- near-interfacial V_O defect with one N atom added, a-SiO2 on a-InGaZnO4, model #2, 1.2 angstroms inside the InGaZnO4 (amorphous) from interface 1: r2SCAN meta-GGA (remark: one site in one model; the glass itself may hold the carrier; the defect moves or rebonds away from this site; an unsure charge correction; its depth differs with its charge; the same calculation in HSE06 missed its lab check) E_t − E_v (+4/+1), a-InGaZnO4 0.97 eV, E_t − E_v (+4/0), a-InGaZnO4 0.97 eV
- O-site N with added F close to the a-Al2O3/a-InGaZnO4 interface, 6.5 angstroms inside the InGaZnO4 (amorphous) from interface 1: HISS (remark: one site in one model; a metastable level in HSE06; includes a wider rearrangement of the stack; an unsure charge correction; its depth differs with its charge; the same calculation in HSE06 missed its lab check) E_t − E_v (+5/+4), a-InGaZnO4 1.34 eV